Computed values

Formula & System & Method & Remark & Initial-state La 3d binding-energy shift from the perfect crystal (mean over 3 atoms 2.8 Å from the defect's centre) [eV] & Initial-state La 3d binding-energy shift from the perfect crystal (mean over 2 atoms 4.2 Å from the defect's centre) [eV] & Initial-state La 3d binding-energy shift from the perfect crystal (one atom 4.6 Å from the defect's centre) [eV] \\
\hline
A-La2O3 & zirconium-nitrogen pair (Zr(La)–N(O)), q = 0, 4-fold coordinated O site, host O–La bond lengths 2.37–2.45 Å & DFT (r2SCAN) & such values missed their lab check, which had only other elements & -0.07 & 0.09 & 0.05 \\